DFT results

Task: estimate the SCAN result for a sheet of Ca2MnBr6 (space group C2/m) (2 layers) (remark: doubtful).
Answer: harmonic mean of the directional hole effective masses 1.050 m₀

Task: estimate the PBEsol result for full-Heusler Co₂MnGa.
Answer: magnetization M 1.02 μ_B/atom
Experimentally, it has a saturation moment per atom of 1.01 μB (L21, spontaneous magnetisation at 4.2 or 5 K).

Q: What does HSE06 give for SrMgIn₃ (space group F222)?
A: The θ_D^el is 248.6 K.

Task: estimate the HSE06 result for Hf₂MnB₂ (101) (space group P4/mbm) (5.8 Å film).
Answer: DOS within ~0.2 eV of E_F 0.303 states/eV per atom, spin polarization around the Fermi energy -7.20 % and highest spin magnetic moment among all atomic sites 3.892 μB